DFT-PBEsol run on monoclinic Ta3AlSi5 [C2, No. 5] finished: formation energy = -0.54 eV/atom
DFT-r2SCAN run on Ac2AsSe [P4/mmm] finished: surface energy of the lowest termination of the easiest face = 0.51 J/m², work function of the lowest termination of the easiest face = 1.98 eV
r2SCAN+rVV10 run on Se10O19 [Pmc21] finished: density = 4.22 g/cm³, cohesive energy = 3.50 eV/atom
DFT-r2SCAN run on orthorhombic Li2Ba2CdTe2SeF2 [Imm2, No. 44] finished: formation energy = -2.21 eV/atom
DFT-PBEsol run on Mn6ZnB6 [Cmmm] (remark: the magnetic order is undecided) finished: largest atomic moment = 1.57 μB, magnetisation = 0.00 T, size of the spin polarisation at Fermi level = 0.00 %, lead of parallel spins over the best other order = -1 meV per magnetic atom
r2SCAN+rVV10 run on cubic Ga4Si9P10Te3 [Pm-3, No. 200] (remark: with most of the surface rearranged) finished: mean surface energy of the equilibrium shape = 0.64 J/m², flatness of the equilibrium shape = 1, elongation of the equilibrium shape = 1, sphericity of the equilibrium shape = 0.96, formation energy of a 5 nm particle = -0.091 eV per atom
DFT-r2SCAN run on rhombohedral LuBiMg2O6 [R3, No. 146] finished: bulk modulus = 141 GPa
DFT-r2SCAN run on KBa3Ir6O19 [R3] finished: bulk modulus = 117 GPa
DFT-r2SCAN run on rhombohedral NaSr15Ir8Ta8O48 [R3, No. 146], (10-11) face finished: surface energy = 1.68 J/m2
DFT-r2SCAN run on rhombohedral Sc6MoO12 [R-3, No. 148] finished: formation energy = -3.49 eV/atom
DFT-r2SCAN run on Ba2Sr3CaSi2O10 [Cmmm], (111) surface finished: adsorption energy of whole H2 in r2SCAN = -0.15 eV
the study of adsorption in HSE06+D4 (starting from r2SCAN's structures) run on orthorhombic Zr4Ga3Si4 [Cmcm, No. 63], (0 1 0) face finished: adsorption energy of H by HSE06+D4 = -0.02 eV
DFT-r2SCAN run on tetragonal NbMo5Si2 [P-4m2, No. 115] finished: shear modulus = 138 GPa, Young's modulus = 350 GPa
DFT-HSE06 run on monoclinic Li9MgIrPd7In6 [P2, No. 3] finished: calculated band gap = 0.00 eV
DFT-r2SCAN run on Zr2TlB3 [P-6m2] finished: net magnetic moment = 0.00 μB/atom
DFT-r2SCAN run on YHf2 [P6/mmm], (10-12) surface finished: surface energy = 1.66 J/m2